Calculated properties

crystal & case & theory & remark & result \\
\hline
amorphous Ga-Zn oxide (Ga:Zn = 2:1) & O atom (neighbours Ga at 1.80 Å (which has 4 O), Ga at 1.81 Å (4 O), Zn at 1.94 Å (4 O); 2.79 Å from the defect) at an O vacancy (charge +2; the missing O was bonded to 2 Ga and 1 Zn; nearest metals Zn at 2.2 Å, Ga at 2.7 Å, Ga at 3.3 Å, Ga at 3.5 Å and Zn at 3.5 Å), 1 eV broadening, energy scale calibrated to ZnO's measured peak & r2SCAN with a full core hole & not checked against measurements; a learned potential made the glass & peak cross-section of the O K-edge absorption (1st of 3 peaks) 1.17 Mb; peak cross-section of the O K-edge absorption (2nd of 3 peaks) 1.19 Mb; peak cross-section of the O K-edge absorption (3rd of 3 peaks) 0.54 Mb \\
amorphous Ga-Zn mixed oxide with a molar Ga-to-Zn ratio of 5:1 & O atom (neighbours Ga at 1.89 Å (which has 4 O), Ga at 1.91 Å (5 O), Ga at 2.05 Å (5 O); 2.55 Å from the defect) at an O vacancy (charge +2; the missing O was bonded to 3 Ga and 1 Zn; nearest metals Ga at 1.9 Å, Ga at 2.3 Å, Zn at 2.5 Å, Ga at 2.8 Å and Ga at 3.0 Å), broadening of 1 eV, energy axis shifted so the ZnO peak matches experiment & r2SCAN with half a core hole & not checked against measurements; a learned potential made the glass; includes a lasting rearrangement of the glass & peak cross-section of the O K-edge absorption (the only peak) 1.57 Mb \\
amorphous In-Ga-Zn-O (In:Ga:Zn = 1:3:2) & O atom (neighbours Ga at 1.84 Å (which has 4 O), Zn at 1.90 Å (4 O), Zn at 1.91 Å (4 O); 3.25 Å from the defect) at an O vacancy (charge 0; the missing O was bonded to 2 In and 1 Ga; nearest metals In at 1.3 Å, In at 1.8 Å, Ga at 2.9 Å, Zn at 3.3 Å and Zn at 3.5 Å), broadening of 1 eV, energy axis shifted so the ZnO peak matches experiment & r2SCAN with half a core hole & not checked against measurements; a learned potential made the glass & peak cross-section of the O K-edge absorption (1st of 3 peaks) 1.18 Mb; peak cross-section of the O K-edge absorption (2nd of 3 peaks) 1.20 Mb; peak cross-section of the O K-edge absorption (3rd of 3 peaks) 0.57 Mb \\
amorphous In-Ga-Zn oxide (In:Ga:Zn = 2:1:1) & O atom (neighbours Ga at 1.83 Å (which has 4 O), Ga at 1.95 Å (5 O), In at 2.16 Å (6 O)), defect-free, quenched sample 8, 1 eV broadening, energy scale calibrated to ZnO's measured peak & r2SCAN with half a core hole & not checked against measurements; a learned potential made the glass & peak cross-section of the O K-edge absorption (1st of 2 peaks) 0.88 Mb; peak cross-section of the O K-edge absorption (2nd of 2 peaks) 1.09 Mb \\
amorphous In-Ga-Zn-O (In:Ga:Zn = 2:3:1) & O atom (neighbours Ga at 1.90 Å (which has 4 O), Zn at 2.03 Å (4 O), In at 2.08 Å (4 O), In at 2.41 Å (5 O); 2.58 Å from the defect) at an O vacancy (charge +2; the missing O was bonded to 4 In; nearest metals In at 2.0 Å, In at 2.3 Å, In at 2.3 Å, In at 2.4 Å and Ga at 3.8 Å), broadening of 1 eV, energy axis shifted so the ZnO peak matches experiment & r2SCAN with half a core hole & not checked against measurements; a learned potential made the glass; includes a lasting rearrangement of the glass & peak cross-section of the O K-edge absorption (1st of 2 peaks) 0.92 Mb; peak cross-section of the O K-edge absorption (2nd of 2 peaks) 1.29 Mb \\
amorphous In-Ga oxide (In:Ga = 3:1) & O atom (neighbours Ga at 1.85 Å (which has 4 O), Ga at 1.88 Å (5 O), In at 2.30 Å (6 O), In at 2.44 Å (6 O)), defect-free, quenched sample 8, 1 eV broadening, energy scale calibrated to ZnO's measured peak & r2SCAN with a full core hole & not checked against measurements; a learned potential made the glass & peak cross-section of the O K-edge absorption (1st of 4 peaks) 1.25 Mb; peak cross-section of the O K-edge absorption (2nd of 4 peaks) 0.73 Mb; peak cross-section of the O K-edge absorption (3rd of 4 peaks) 0.86 Mb; peak cross-section of the O K-edge absorption (4th of 4 peaks) 0.38 Mb \\
InGaZnO$_{4}$ (amorphous, low density, 5.24 g/cm³) & O atom (neighbours Zn at 1.83 Å (which has 3 O), Zn at 1.86 Å (4 O), Zn at 1.91 Å (4 O); 2.89 Å from the defect) at an O vacancy (charge +2; the missing O was bonded to 1 In, 1 Ga and 1 Zn; nearest metals Zn at 2.2 Å, Ga at 3.0 Å, Zn at 3.4 Å, In at 3.4 Å and Zn at 3.4 Å), broadening of 1 eV, energy axis shifted so the ZnO peak matches experiment & LAK with a full core hole on r2SCAN geometries & not checked against measurements; a learned potential made the glass; the structure isn't a minimum in HSE06; includes a lasting rearrangement of the glass & peak cross-section of the O K-edge absorption (1st of 3 peaks) 0.72 Mb; peak cross-section of the O K-edge absorption (2nd of 3 peaks) 0.84 Mb; peak cross-section of the O K-edge absorption (3rd of 3 peaks) 0.49 Mb \\
amorphous In-Ga-Zn-O (In:Ga:Zn = 1:4:1) & O atom (neighbours Ga at 1.79 Å (which has 4 O), Ga at 1.88 Å (5 O), Ga at 2.21 Å (5 O); 3.57 Å from the defect) at an O vacancy (charge +2; the missing O was bonded to 1 In, 2 Ga and 1 Zn; nearest metals In at 2.4 Å, Ga at 2.5 Å, Zn at 2.7 Å, Ga at 2.8 Å and Zn at 3.2 Å), broadening of 1 eV, energy axis shifted so the ZnO peak matches experiment & LAK with a full core hole on r2SCAN geometries & not checked against measurements; a learned potential made the glass; includes a lasting rearrangement of the glass & peak cross-section of the O K-edge absorption (1st of 3 peaks) 1.14 Mb; peak cross-section of the O K-edge absorption (2nd of 3 peaks) 0.70 Mb; peak cross-section of the O K-edge absorption (3rd of 3 peaks) 0.45 Mb \\
amorphous In-Ga-Zn oxide (In:Ga:Zn = 1:2:1) & O atom (of a hydroxyl; neighbours Zn at 2.06 Å (which has 4 O), In at 2.20 Å (6 O), In at 2.32 Å (6 O); H at 0.983 Å; 0.98 Å from the defect) at interstitial H (charge +1; as a hydroxyl; nearest metals Zn at 2.4 Å, Ga at 2.4 Å, In at 2.6 Å, In at 2.6 Å and In at 2.7 Å), 1 eV broadening, energy scale calibrated to ZnO's measured peak & r2SCAN with a full core hole & not checked against measurements; a learned potential made the glass & peak cross-section of the O K-edge absorption (1st of 2 peaks) 1.33 Mb; peak cross-section of the O K-edge absorption (2nd of 2 peaks) 1.16 Mb \\
amorphous Ga-Zn mixed oxide with a molar Ga-to-Zn ratio of 1:1 & O atom (neighbours Ga at 1.86 Å (which has 4 O), Ga at 1.87 Å (4 O), Zn at 1.99 Å (4 O)), lower-energy rearrangement of defect-free quenched sample 8, with a broadening of 1 eV, photon energies calibrated to the peak measured for ZnO & r2SCAN with a full core hole & not checked against measurements; a learned potential made the glass & peak cross-section of the O K-edge absorption (1st of 4 peaks) 1.00 Mb; peak cross-section of the O K-edge absorption (2nd of 4 peaks) 1.00 Mb; peak cross-section of the O K-edge absorption (3rd of 4 peaks) 0.99 Mb; peak cross-section of the O K-edge absorption (4th of 4 peaks) 0.48 Mb \\
amorphous In-Ga oxide (In:Ga = 1:2) & O atom (of a hydroxyl; neighbours Ga at 1.87 Å (which has 4 O), Ga at 2.20 Å (5 O), Ga at 2.31 Å (5 O); H at 1.008 Å; 1.01 Å from the defect) at interstitial H (charge +1; as a hydroxyl; nearest metals Ga at 2.2 Å, Ga at 2.4 Å, Ga at 2.7 Å, Ga at 2.7 Å and Ga at 2.8 Å), 1 eV broadening, energy scale calibrated to ZnO's measured peak & LAK with a full core hole on r2SCAN geometries & not checked against measurements; a learned potential made the glass; includes a lasting rearrangement of the glass & peak cross-section of the O K-edge absorption (1st of 2 peaks) 1.04 Mb; peak cross-section of the O K-edge absorption (2nd of 2 peaks) 1.58 Mb \\
amorphous In-Ga-Zn-O (In:Ga:Zn = 2:1:3) & O atom (neighbours Ga at 1.91 Å (which has 4 O), Zn at 2.00 Å (4 O), Zn at 2.11 Å (4 O), In at 2.17 Å (4 O)), defect-free quenched configuration #3, spectral broadening 1 eV, measured ZnO peak used as the energy calibration standard & r2SCAN with half a core hole & not checked against measurements; a learned potential made the glass & peak cross-section of the O K-edge absorption (1st of 4 peaks) 1.06 Mb; peak cross-section of the O K-edge absorption (2nd of 4 peaks) 1.34 Mb; peak cross-section of the O K-edge absorption (3rd of 4 peaks) 0.87 Mb; peak cross-section of the O K-edge absorption (4th of 4 peaks) 0.46 Mb \\
amorphous In-Zn mixed oxide with a molar In-to-Zn ratio of 5:1 & O atom (neighbours In at 2.10 Å (which has 6 O), In at 2.19 Å (6 O), In at 2.29 Å (6 O), In at 2.39 Å (6 O)), defect-free quenched configuration #6, spectral broadening 1 eV, measured ZnO peak used as the energy calibration standard & r2SCAN with half a core hole & not checked against measurements; a learned potential made the glass & peak cross-section of the O K-edge absorption (1st of 4 peaks) 1.34 Mb; peak cross-section of the O K-edge absorption (2nd of 4 peaks) 0.59 Mb; peak cross-section of the O K-edge absorption (3rd of 4 peaks) 0.92 Mb; peak cross-section of the O K-edge absorption (4th of 4 peaks) 0.44 Mb \\
amorphous In-Zn oxide (In:Zn = 1:2) & O atom (of a hydroxyl; neighbours In at 2.09 Å (which has 5 O), In at 2.17 Å (6 O); H at 0.980 Å; 0.98 Å from the defect) at interstitial H (charge +1; as a hydroxyl; nearest metals Zn at 2.3 Å, In at 2.6 Å, In at 2.8 Å, In at 2.9 Å and Zn at 3.2 Å), 1 eV broadening, energy scale calibrated to ZnO's measured peak & r2SCAN with half a core hole & not checked against measurements; a learned potential made the glass & peak cross-section of the O K-edge absorption (1st of 2 peaks) 0.85 Mb; peak cross-section of the O K-edge absorption (2nd of 2 peaks) 1.39 Mb \\
amorphous Ga-Zn mixed oxide with a molar Ga-to-Zn ratio of 1:2 & mean spectrum of 8 random O atoms, defect-free quenched configuration #3, spectral broadening 1 eV, measured ZnO peak used as the energy calibration standard & LAK with a full core hole on r2SCAN geometries & not checked against measurements; a learned potential made the glass & peak cross-section of the O K-edge absorption (the only peak) 1.04 Mb \\
amorphous-phase Ga$_{2}$O$_{3}$ & O atom (neighbours Ga at 1.81 Å (which has 4 O), Ga at 1.89 Å (5 O), Ga at 2.19 Å (5 O)), defect-free quenched configuration #6, spectral broadening 1 eV, measured ZnO peak used as the energy calibration standard & r2SCAN with half a core hole & not checked against measurements; a learned potential made the glass & peak cross-section of the O K-edge absorption (1st of 3 peaks) 0.98 Mb; peak cross-section of the O K-edge absorption (2nd of 3 peaks) 0.83 Mb; peak cross-section of the O K-edge absorption (3rd of 3 peaks) 0.96 Mb \\
amorphous In-Ga-Zn oxide (In:Ga:Zn = 3:1:1) & O atom (neighbours Zn at 1.89 Å (which has 4 O), In at 2.03 Å (5 O), In at 2.12 Å (5 O)), defect-free, quenched sample 5, 1 eV broadening, energy scale calibrated to ZnO's measured peak & r2SCAN with a full core hole & not checked against measurements; a learned potential made the glass & peak cross-section of the O K-edge absorption (1st of 3 peaks) 0.60 Mb; peak cross-section of the O K-edge absorption (2nd of 3 peaks) 0.90 Mb; peak cross-section of the O K-edge absorption (3rd of 3 peaks) 0.89 Mb \\
amorphous In-Ga-Zn-O (In:Ga:Zn = 4:1:1) & O atom (neighbours In at 2.06 Å (which has 5 O), Zn at 2.13 Å (5 O), In at 2.15 Å (6 O), In at 2.29 Å (7 O)), defect-free quenched configuration #7, spectral broadening 1 eV, measured ZnO peak used as the energy calibration standard & r2SCAN with a full core hole & not checked against measurements; a learned potential made the glass & peak cross-section of the O K-edge absorption (1st of 2 peaks) 1.07 Mb; peak cross-section of the O K-edge absorption (2nd of 2 peaks) 0.82 Mb \\
amorphous In-Ga oxide (In:Ga = 1:1) & O atom (of a hydroxyl; neighbours Ga at 2.03 Å (which has 5 O), Ga at 2.10 Å (5 O), In at 2.31 Å (6 O); H at 0.971 Å; 0.97 Å from the defect) at interstitial H (charge +1; as a hydroxyl; nearest metals Ga at 2.5 Å, In at 2.6 Å, Ga at 2.6 Å, Ga at 2.7 Å and In at 2.8 Å), 1 eV broadening, energy scale calibrated to ZnO's measured peak & r2SCAN with a full core hole & not checked against measurements; a learned potential made the glass; includes a lasting rearrangement of the glass & peak cross-section of the O K-edge absorption (1st of 3 peaks) 1.51 Mb; peak cross-section of the O K-edge absorption (2nd of 3 peaks) 0.76 Mb; peak cross-section of the O K-edge absorption (3rd of 3 peaks) 0.77 Mb \\
amorphous In-Ga-Zn-O (In:Ga:Zn = 5:1:6) & O atom (neighbours Ga at 2.07 Å (which has 4 O), In at 2.16 Å (4 O), In at 2.18 Å (5 O), Zn at 2.18 Å (5 O); 2.15 Å from the defect) at an O vacancy (charge 0; the missing O was bonded to 2 In and 1 Ga; nearest metals In at 1.6 Å, Ga at 1.7 Å, In at 2.4 Å, Zn at 3.3 Å and In at 3.6 Å), broadening of 1 eV, energy axis shifted so the ZnO peak matches experiment & r2SCAN with a full core hole & not checked against measurements; a learned potential made the glass; it may ionize in a larger cell & peak cross-section of the O K-edge absorption (1st of 3 peaks) 1.03 Mb; peak cross-section of the O K-edge absorption (2nd of 3 peaks) 0.52 Mb; peak cross-section of the O K-edge absorption (3rd of 3 peaks) 0.40 Mb \\
amorphous In-Ga mixed oxide with a molar In-to-Ga ratio of 2:1 & O atom (neighbours Ga at 1.85 Å (which has 4 O), In at 2.08 Å (4 O), In at 2.16 Å (6 O)), defect-free quenched configuration #6, spectral broadening 1 eV, measured ZnO peak used as the energy calibration standard & LAK with a full core hole on r2SCAN geometries & not checked against measurements; a learned potential made the glass & peak cross-section of the O K-edge absorption (1st of 2 peaks) 1.00 Mb; peak cross-section of the O K-edge absorption (2nd of 2 peaks) 0.92 Mb \\
amorphous In-Ga-Zn-O (In:Ga:Zn = 3:1:2) & O atom (neighbours Ga at 1.95 Å (which has 5 O), Zn at 1.97 Å (4 O), In at 2.17 Å (6 O), In at 2.43 Å (6 O)), defect-free quenched configuration #2, spectral broadening 1 eV, measured ZnO peak used as the energy calibration standard & LAK with a full core hole on r2SCAN geometries & not checked against measurements; a learned potential made the glass & peak cross-section of the O K-edge absorption (1st of 5 peaks) 0.83 Mb; peak cross-section of the O K-edge absorption (2nd of 5 peaks) 1.01 Mb; peak cross-section of the O K-edge absorption (3rd of 5 peaks) 0.96 Mb; peak cross-section of the O K-edge absorption (4th of 5 peaks) 0.63 Mb; peak cross-section of the O K-edge absorption (5th of 5 peaks) 0.32 Mb \\
amorphous In-Ga-Zn-O (In:Ga:Zn = 1:1:2) & O atom (neighbours Ga at 1.91 Å (which has 4 O), Ga at 1.94 Å (4 O), Zn at 1.95 Å (4 O)), defect-free quenched configuration #6, spectral broadening 1 eV, measured ZnO peak used as the energy calibration standard & r2SCAN with half a core hole & not checked against measurements; a learned potential made the glass & peak cross-section of the O K-edge absorption (1st of 4 peaks) 1.08 Mb; peak cross-section of the O K-edge absorption (2nd of 4 peaks) 1.16 Mb; peak cross-section of the O K-edge absorption (3rd of 4 peaks) 0.99 Mb; peak cross-section of the O K-edge absorption (4th of 4 peaks) 0.59 Mb \\
amorphous In-Ga oxide (In:Ga = 1:5) & O atom (neighbours Ga at 1.81 Å (which has 4 O), Ga at 1.85 Å (4 O), Ga at 1.97 Å (5 O)), defect-free, quenched sample 1, 1 eV broadening, energy scale calibrated to ZnO's measured peak & r2SCAN with a full core hole & not checked against measurements; a learned potential made the glass & peak cross-section of the O K-edge absorption (1st of 2 peaks) 1.26 Mb; peak cross-section of the O K-edge absorption (2nd of 2 peaks) 0.40 Mb \\
amorphous In-Ga-Zn-O (In:Ga:Zn = 3:2:1) & O atom (neighbours Ga at 1.88 Å (which has 5 O), In at 2.08 Å (5 O), In at 2.10 Å (6 O)), defect-free quenched configuration #8, spectral broadening 1 eV, measured ZnO peak used as the energy calibration standard & r2SCAN with a full core hole & not checked against measurements; a learned potential made the glass & peak cross-section of the O K-edge absorption (1st of 4 peaks) 0.85 Mb; peak cross-section of the O K-edge absorption (2nd of 4 peaks) 0.79 Mb; peak cross-section of the O K-edge absorption (3rd of 4 peaks) 0.79 Mb; peak cross-section of the O K-edge absorption (4th of 4 peaks) 0.76 Mb \\